Computed values

With SevenNet-0 (machine-learned potential), we obtain for Cd2Mg4YLa [#123] a bulk modulus of 47 GPa.
With MACE-MPA-0 (machine-learned potential), we obtain for CuAuK4AsP [#8] a bulk modulus of 21 GPa.
Calculations on Sn2Si5C6Ge [R3m] with DFT-PBEsol yield a bulk modulus of 159 GPa.
With DFT-PBEsol, we obtain for SnNiRhHf [#216] a bulk modulus of 184 GPa.
Calculations on scrutinyite (lead dioxide) with MACE-MPA-0 (machine-learned potential) yield a bulk modulus of 100 GPa. In the lab, it shows a bulk modulus of 141 GPa (II).
With DFT-PBEsol, we obtain for GaIn8Mg6 [#148] a bulk modulus of 43 GPa.
With DFT-PBEsol, we obtain for Al4Pt5PdCa2 [#65] a bulk modulus of 143 GPa.
Calculations on Cu2NiMo [#99] with DFT-PBEsol yield a bulk modulus of 208 GPa.